Computed values

| formula | system | method | shortest bond length from Ru to the ligand's phenolic O [Å] | longest bond length from Ru to the ligand's phenolic O [Å] |
|---|---|---|---|---|
| [Ru(C6H4O2)3]³⁻ trianion in the aqueous phase | octahedral, doublet, ligand bound by 6 phenolic O; ligand, in any protonation state: catecholate | B3LYP-D4/C-PCM with no outer waters | 2.040 | 2.098 |